DFT results

neodymium iridium phosphide (NdIrP) (I4_1md) by PBEsol → PBEsol gap of the bands other than f, at the valence in the Hubbard-I limit 0.0 eV
copper manganese chromium oxide (CuMnCrO4) (Imma) by HSE06 → band gap by HSE06 0.26 eV
barium silver fluoride (BaAg2F8) (I422) by r2SCAN → net moment 0.00 μB/atom
Ge3Te2Se (P3m1) by PBE → net moment 0.00 μB/atom